CaPtSiO5 [P2_12_12_1, no. 19] was studied in r2SCAN meta-GGA, where its mass density equals 5.87 g/cm^3, its formation energy ΔEcp relative to the most competing phases equals 97 meV/atom and its cohesive energy equals 5.52 eV atom⁻¹. Within r2SCAN meta-GGA, half-Heusler HfPdSn is found to have a calculated band gap of 0.48 eV. La2Co6Al27 [R-3m, no. 166] was studied in r2SCAN meta-GGA, where its cell volume per atom equals 17.5 A^3/atom. LiCuGaAlS4 [I-4, no. 82] was studied in r2SCAN meta-GGA, where its cell volume per atom equals 19.1 A^3/atom. Within r2SCAN meta-GGA, NiAu3Al8 [Pm-3m] is found to have a magnetic moment of 0.00 Bohr magnetons per atom. ZrTa2C3 [Immm, no. 71] was studied in r²SCAN+rVV10 (remark: 100% if the elements aren't told apart), where its relative area of the most exposed facet family in the Wulff construction equals 66 %. CdZnF4 [C2/c] was studied in r2SCAN meta-GGA, where its magnetic moment equals 0.00 Bohr magnetons per atom. Within r2SCAN meta-GGA, Sc6AgPb [P-6m2, no. 187] is found to have a calculated band gap of 0.00 eV. Within r2SCAN meta-GGA, MgFe2O4 [C2221] is found to have an enthalpy of formation of -2.08 eV atom⁻¹. In experiments on MgFe2O4 (magnesioferrite, cubic, Fd-3m), the formation enthalpy is -1430 kJ/mol (298 K). NiCu2Ag3Al2 [P4/nmm] was studied in r2SCAN meta-GGA, where its enthalpy of formation equals -0.23 eV atom⁻¹. Within r2SCAN meta-GGA, LaFeGe2O7 [C2, no. 5] is found to have a mass density of 4.92 g/cm^3, a formation energy ΔEcp relative to the most competing phases of 69 meV/atom and a cohesive energy of 5.51 eV atom⁻¹. Ti3Ge2N4 [P-3m1, no. 164] was studied in r2SCAN meta-GGA, where its magnetic moment equals 0.00 Bohr magnetons per atom. Within a search for surface states (r²SCAN), ZrTe3O8 [Ia-3, no. 206] (face: (1 0 0), atoms: as cut) is found to have a calculated combined extension of occupied and unoccupied surface states into the gap of 2.33 eV, a calculated energy by which filled surface states extend into the bandgap of 1.32 eV and a calculated intrusion of empty surface bands into the bulk gap of 1.01 eV. AgC4N3 [Ima2, no. 46] was studied in r²SCAN+D4, where its enthalpy of formation equals 0.50 eV atom⁻¹. CsMgSc23Hf6Se32S16 [P2/m, no. 10] was studied in r²SCAN+rVV10, where its cell volume per atom equals 26.0 A^3/atom. pyrochlore Ho2Mn2O7 was studied in r²SCAN+U, where its G-modulus equals 124 GPa and its E-modulus equals 312 GPa.